First-principles data

bare W(110), C atom (bonded to H, 2 C and Ru; one of 4 alike) of intact adsorbed Ru(EtCp)2, coverage 0.88 per nm² by r²SCAN ΔSCF on r²SCAN+rVV10 geometries (remark: its lab check passed, but had no case like this; partly dissociated, with a bond stretched by over 18%; a charge-transfer final state, so the main line may lie higher) -> binding energy of the C 1s photoemission line (zero at the Fermi level, calibrated using one measured line) 284.60 eV
clean TiN(100), ordered monolayer of the carboxylic acid C19H38O2 (R-COOH → RCOO* + ½ H2, R = octadecyl), 3.2 molecules per nm², 2 per cell by BEEF-vdW on rev-vdW-DF2 geometries (remark: not checked against measurements) -> monolayer formation energy per molecule from the uncoated substrate and the vapor (negative values favorable) -3.20 eV, bare-substrate work function 3.15 eV
an O vacancy with added H near the interface of SiO2 on the polar faces of GaN, 1.2 Å into the amorphous SiO2 from interface 1, the Ga face, (0001), of GaN against SiO2 by r2SCAN (remark: one site in one model; includes a wider rearrangement of the stack; not checked against measurements) -> H binding energy, E$_F$ at the center of the GaN band gap, reference interstitial H 3.9 Å into amorphous SiO$_2$, positive when bound -0.67 eV, E$_b$,H (positive if bound) w.r.t. interstitial H 3.9 Å into amorphous SiO$_2$ at E$_F$ = E$_C$(GaN) 0.50 eV
OH-terminated m-ZrO$_2$($\bar{1}$11) (4.5 bridging OH nm⁻²), N atom (bonded to 2 C) of intact adsorbed 1,2,4-triazole, coverage 0.75 per nm² by r²SCAN on r²SCAN+rVV10 geometries -> initial-state Bader charge of N (no core hole) -1.25 e, atoms-in-molecules (AIM) charge on N with the core vacancy present and its charge counted -1.10 e, ΔN$_{Bader}$ of the adsorbate (core-hole state minus ground state, overestimates charge transfer) 0.11
Pca2_1 HfO$_2$ (100) slab in vacuum (6 cation layers), polar axis c, 1×2 cell, bare, doped with 1 Be for Hf and 1 O vacancy per 51 Å² cell, dopants in the outermost cation layer by one-shot HSE06 on r²SCAN+rVV10 orbitals and geometries (remark: not checked against measurements; the doped film is only metastable) -> dopant solution energy per Be atom, wurtzite BeO consumed and monoclinic HfO$_2$ released 0.251 eV per Be
surface-hydroxylated (0001) α-Al$_2$O$_3$ (areal density of bridging OH = 15.3 nm⁻²), surface O atom (bonded to 2 Al, and to Al of the adsorbate; accepting an H bond from O; level with the adsorbate-free surface's top heavy atom) beside the adsorbed product of the step O-AlEt2* + O3 → O-AlEt(CH2CH2-OOOH)* (earlier: AlEt3 monomer binds at O-H and loses Et as C2H6), coverage 0.73 per nm² by r²SCAN on r²SCAN+rVV10 geometries (remark: the product may have lower forms) -> initial-state Bader charge of O (no core hole) -1.64 e, atoms-in-molecules (AIM) charge on O with the core vacancy present and its charge counted -0.93 e
W substituting for Al at the Σ5 (310)[001] symmetric tilt grain boundary in θ-CuAl2, 2.2 solute atoms per nm² by PBEsol + Landauer transport (remark: the same calculation in r2SCAN missed its lab check on pure metals' clean boundaries; may include another fault beside the boundary; may not be converged) -> ΔRA relative to the clean boundary 0.471 fΩ m², area-specific resistance 0.919 fΩ m², mean electron reflectivity 46.7 %, areal Landauer conductance 0.5088 ×10¹⁵ S/m²
amorphous In-Ga-Zn oxide (In:Ga:Zn = 2:3:1), O atom (neighbours Ga at 1.92 Å (which has 4 O), Ga at 2.15 Å (5 O), In at 2.17 Å (5 O), In at 2.26 Å (6 O)), defect-free, quenched sample 7, 1 eV broadening, energy scale calibrated to ZnO's measured peak by r²SCAN with half a core hole (remark: such values missed their lab check; a learned potential made the glass) -> O K-edge XANES onset energy at σ = 0.25 Mb 531.92 eV, E$_{centroid}$ (O K-edge XAS, 528–548 eV) 538.80 eV, X-ray absorption peak energy E$_p$ (O K edge, 1st of 4 peaks) 533.4 eV, hν at the 2nd of 4 O K-edge absorption maxima 536.1 eV, energy of the 3rd of 4 absorption maxima at the oxygen K edge 537.7 eV, position of the 4th of 4 absorption peaks at the O K edge 546.1 eV